PBEsol gives KNa₂P (potassium sodium phosphide) (Pmmn, orthorhombic) (+1.5% equibiaxial strain in (001), other strain components zero) an E_strain of 1.790 meV per atom and an average in-plane normal stress (+ tensile, − compressive) of 0.672 GPa.